Computed values

1. PtPdSi$_2$ (platinum palladium silicide) (space group #31), (100) plane strained biaxially by +1.6%: MACE-MPA-0 (machine-learned potential) ΔE vs. the undeformed cell 4.673 meV/atom, average in-plane stress (σ$_{xx}$ + σ$_{yy}$)/2 (tensile > 0) 3.095 GPa
2. ordered MgGe$_{0.5}$Si$_{0.5}$O$_3$ (space group #146), (0001) plane strained biaxially by +0.5%: rigid-ion Morse (force field) ΔE vs. the undeformed cell 0.727 meV/atom, average in-plane stress (σ$_{xx}$ + σ$_{yy}$)/2 (tensile > 0) 2.403 GPa
3. VGeSi (space group #22), (010) plane strained biaxially by +0.8%: PET-OMat-S (machine-learned potential) ΔE vs. the undeformed cell 2.087 meV/atom, average in-plane stress (σ$_{xx}$ + σ$_{yy}$)/2 (tensile > 0) 3.014 GPa
4. Mn-Fe-Ni compound MnFe$_2$Ni$_9$ (space group #164), uniaxial ε_[1$\bar{1}$00] = +1.5%, ε$_⊥$ = 0: MEAM (force field) ΔE vs. the undeformed cell 2.294 meV/atom, axial stress under uniaxial loading (tensile positive) 4.267 GPa
5. SnSi$_5$ (tin silicide) (space group #12), (100) plane strained biaxially by -3%: GFN1-xTB (tight binding) ΔE vs. the undeformed cell 19.36 meV/atom, average in-plane stress (σ$_{xx}$ + σ$_{yy}$)/2 (tensile > 0) -4.233 GPa
6. ilmenite-type LiNbO3 (space group R-3), -1.5% biaxial strain in the (0001) plane: PET-OMAD-S (machine-learned potential) ΔE vs. the undeformed cell 4.734 meV/atom, average in-plane stress (σ$_{xx}$ + σ$_{yy}$)/2 (tensile > 0) -4.620 GPa
7. TaNbVN$_3$ (tantalum niobium vanadium nitride) (space group #174), (11$\bar{2}$0) plane strained biaxially by +2%: DFT-PBEsol ΔE vs. the undeformed cell 14.55 meV/atom, average in-plane stress (σ$_{xx}$ + σ$_{yy}$)/2 (tensile > 0) 10.97 GPa
8. FeSi-type RuSi (space group P213), +1.5% biaxial strain in the (001) plane: DFT (r2SCAN) ΔE vs. the undeformed cell 5.525 meV/atom, average in-plane stress (σ$_{xx}$ + σ$_{yy}$)/2 (tensile > 0) 4.471 GPa